DFT results

| Crystal | System | Theory | Remark | Result |
|---|---|---|---|---|
| cyclo-CCHCHCHCH adsorbed on the Ni/Si-terminated NiSi(111) surface | - | rev-vdW-DF2 | - | shortest interfacial C–Si bond, adsorbate C to surface Si 1.90 angstrom; shortest interfacial C–Ni bond, adsorbate C to surface Ni 2.16 angstrom; longest intra-adsorbate C-C bond length 1.52 angstrom; longest carbon-hydrogen bond length in the adsorbate 1.10 angstrom |
| adsorbed CCHCC on the Si-terminated (011) facet of PtSi (axes chosen so that b < a < c) | - | rev-vdW-DF2 | - | shortest interfacial C–Si bond, adsorbate C to surface Si 1.82 angstrom; shortest interfacial C–Pt bond, adsorbate C to surface Pt 2.15 angstrom; longest intra-adsorbate C-C bond length 1.41 angstrom; C–H bond distance in the adsorbate 1.10 angstrom |
| EtCpH adsorbed on Co/Si-terminated CoSi2(110) | EtCpH: 1-ethylcyclopentadiene | rev-vdW-DF2 | - | shortest interfacial C–Si bond, adsorbate C to surface Si 1.95 angstrom; longest intra-adsorbate C-C bond length 1.58 angstrom |
| cyclo[CH<sub>2</sub>CH<sub>2</sub>CHCHCH]/tetragonal MoSi<sub>2</sub>(112) (Si-terminated) | - | rev-vdW-DF2 | the surface itself rearranges | shortest interfacial C–Si bond, adsorbate C to surface Si 1.95 angstrom; longest intra-adsorbate C-C bond length 1.57 angstrom |
| CNH on the Si-terminated C49-TiSi<sub>2</sub>(021) surface (a < c < b) | - | rev-vdW-DF2 | - | shortest interfacial C–Si bond, adsorbate C to surface Si 1.89 angstrom; shortest interfacial C–Ti bond, adsorbate C to surface Ti 2.15 angstrom; shortest interfacial N–Si bond, adsorbate N to surface Si 1.87 angstrom; shortest interfacial N–Ti bond, adsorbate N to surface Ti 2.19 angstrom; C–N bond distance in the adsorbate 1.41 angstrom; N–H bond distance in the adsorbate 1.02 angstrom |
| cyclo[CH<sub>2</sub>CH<sub>2</sub>CH<sub>2</sub>CH<sub>2</sub>CH<sub>2</sub>CH]/Mo<sub>3</sub>Si(110) adsorption system (Si-terminated surface) | - | rev-vdW-DF2 | - | shortest interfacial C–Si bond, adsorbate C to surface Si 1.96 angstrom; longest intra-adsorbate C-C bond length 1.54 angstrom |
| adsorbed CH<sub>2</sub>CC on the Si-terminated (011) facet of IrSi (axes chosen so that b < a < c) | - | rev-vdW-DF2 | - | shortest interfacial C–Si bond, adsorbate C to surface Si 1.80 angstrom; shortest interfacial C–Ir bond, adsorbate C to surface Ir 2.10 angstrom; longest intra-adsorbate C-C bond length 1.45 angstrom; C–H bond distance in the adsorbate 1.09 angstrom |
| CH<sub>3</sub>C(CH<sub>3</sub>)CH<sub>3</sub> on Si-terminated tetragonal WSi<sub>2</sub>(112) | - | rev-vdW-DF2 | - | shortest interfacial C–Si bond, adsorbate C to surface Si 1.95 angstrom; longest intra-adsorbate C-C bond length 1.54 angstrom |
| cyclo[CH<sub>2</sub>CH<sub>2</sub>CH<sub>2</sub>CH<sub>2</sub>CH]/NiSi<sub>2</sub>(111) adsorption system (Si-terminated surface) | - | rev-vdW-DF2 | - | shortest interfacial C–Si bond, adsorbate C to surface Si 1.91 angstrom; longest intra-adsorbate C-C bond length 1.56 angstrom |
| CH<sub>3</sub>NCH adsorbate on the Si/Ti-terminated Ti<sub>5</sub>Si<sub>3</sub>(0001) facet | - | rev-vdW-DF2 | the program warned about an electronic state | shortest interfacial C–Si bond, adsorbate C to surface Si 1.94 angstrom; shortest interfacial C–Ti bond, adsorbate C to surface Ti 2.23 angstrom; shortest interfacial N–Ti bond, adsorbate N to surface Ti 2.11 angstrom; longest carbon-hydrogen bond length in the adsorbate 1.12 angstrom; longest carbon-nitrogen bond length in the adsorbate 1.48 angstrom |
| CH<sub>3</sub>C(CH)O adsorbed on Si-terminated MnP-type RhSi(011) (axes b < a < c) | - | rev-vdW-DF2 | - | shortest interfacial C–Si bond, adsorbate C to surface Si 1.98 angstrom; shortest interfacial C–Rh bond, adsorbate C to surface Rh 2.16 angstrom; shortest interfacial O–Si bond, adsorbate O to surface Si 1.77 angstrom; longest carbon-hydrogen bond length in the adsorbate 1.10 angstrom; longest intra-adsorbate C-C bond length 1.49 angstrom; C–O bond distance in the adsorbate 1.32 angstrom |
| CH<sub>3</sub>CH(CH<sub>3</sub>)NHCCH adsorbate on the Co/Si-terminated CoSi(100) facet | - | rev-vdW-DF2 | - | shortest interfacial C–Si bond, adsorbate C to surface Si 1.89 angstrom; shortest interfacial C–Co bond, adsorbate C to surface Co 1.83 angstrom; longest intra-adsorbate C-C bond length 1.53 angstrom; longest carbon-nitrogen bond length in the adsorbate 1.48 angstrom |
| cyclo[C(CH3)CH2CH2CH2CH] adsorbed on Si-terminated ZrSi2(021) (axes c < a < b) | - | rev-vdW-DF2 | - | shortest interfacial C–Si bond, adsorbate C to surface Si 1.97 angstrom; longest intra-adsorbate C-C bond length 1.59 angstrom |
| 1,3-dimethylimidazol-2-ylidene adsorbed on Si0.5Ge0.5(100)-(2×1), with one H on each dimer atom | 0.82 intact molecules per nm² | r²SCAN+rVV10 | one random arrangement of the alloy; at best metastable, as a reacted form is lower in r2SCAN+rVV10; a bond of the surface opens | closest bonding distance of adsorbate C to surface Si 1.92 angstrom; maximum adsorption-induced C–N bond length change -0.013 angstrom |
| CHNH<sub>2</sub> adsorbate on a Sc/Si-terminated ScSi(010) slab (bulk axes c < a < b) | - | rev-vdW-DF2 | - | shortest interfacial C–Si bond, adsorbate C to surface Si 2.26 angstrom; shortest interfacial C–Sc bond, adsorbate C to surface Sc 2.28 angstrom; shortest interfacial N–Sc bond, adsorbate N to surface Sc 2.25 angstrom; C–H bond distance in the adsorbate 1.10 angstrom; C–N bond distance in the adsorbate 1.48 angstrom; N–H bond distance in the adsorbate 1.02 angstrom |
| CH3CH adsorbed on Si-terminated Mo5Si3(110) | - | rev-vdW-DF2 | - | shortest interfacial C–Si bond, adsorbate C to surface Si 1.93 angstrom; C–H bond distance in the adsorbate 1.10 angstrom; C-C bond length of the adsorbed species 1.53 angstrom |
| CH3 adsorbed on Si(100)-(2×1), with one H on each dimer atom | coverage 0.85 per nm², intact | r²SCAN+rVV10 | at best metastable, as a reacted form is lower in r2SCAN+rVV10; a bond of the surface opens | closest bonding distance of adsorbate C to surface Si 1.88 angstrom; maximum adsorption-induced C–H bond length change 0.014 angstrom |
| CHCHCHCHCH surface species on a NbSi<sub>2</sub>(10-12) slab with silicon termination | - | rev-vdW-DF2 | - | shortest interfacial C–Si bond, adsorbate C to surface Si 1.86 angstrom; shortest interfacial C–Nb bond, adsorbate C to surface Nb 2.38 angstrom; longest intra-adsorbate C-C bond length 1.45 angstrom |
| CH<sub>2</sub>N(CH<sub>2</sub>)CHCH adsorbed on δ-Ni<sub>2</sub>Si(100) (b < a < c setting) with Ni termination | - | rev-vdW-DF2 | - | shortest interfacial C–Si bond, adsorbate C to surface Si 1.89 angstrom; shortest interfacial C–Ni bond, adsorbate C to surface Ni 1.99 angstrom; C-C bond length of the adsorbed species 1.41 angstrom; longest carbon-nitrogen bond length in the adsorbate 1.45 angstrom |
| HCN bound to the Si-terminated (210) face of HfSi (unit cell with b < c < a) | - | rev-vdW-DF2 | - | shortest interfacial C–Si bond, adsorbate C to surface Si 1.93 angstrom; shortest interfacial C–Hf bond, adsorbate C to surface Hf 2.34 angstrom; shortest interfacial N–Si bond, adsorbate N to surface Si 1.93 angstrom; shortest interfacial N–Hf bond, adsorbate N to surface Hf 2.11 angstrom; C–H bond distance in the adsorbate 1.10 angstrom; C–N bond distance in the adsorbate 1.44 angstrom |
| CHC adsorbed on CsCl-type RuSi(110) with Ru/Si termination | - | rev-vdW-DF2 | - | shortest interfacial C–Si bond, adsorbate C to surface Si 1.80 angstrom; shortest interfacial C–Ru bond, adsorbate C to surface Ru 2.20 angstrom; C-C bond length of the adsorbed species 1.32 angstrom; C–H bond distance in the adsorbate 1.09 angstrom |
| CH3C(C)CH2 adsorbed on Si-terminated TaSi2(10-12) | - | rev-vdW-DF2 | the surface itself rearranges | shortest interfacial C–Si bond, adsorbate C to surface Si 1.87 angstrom; shortest interfacial C–Ta bond, adsorbate C to surface Ta 2.22 angstrom; longest intra-adsorbate C-C bond length 1.51 angstrom; longest carbon-hydrogen bond length in the adsorbate 1.11 angstrom |
| CCC bound to the Si-terminated (210) face of TiSi (unit cell with b < c < a) | - | rev-vdW-DF2 | - | shortest interfacial C–Si bond, adsorbate C to surface Si 1.97 angstrom; shortest interfacial C–Ti bond, adsorbate C to surface Ti 2.12 angstrom; longest intra-adsorbate C-C bond length 1.34 angstrom |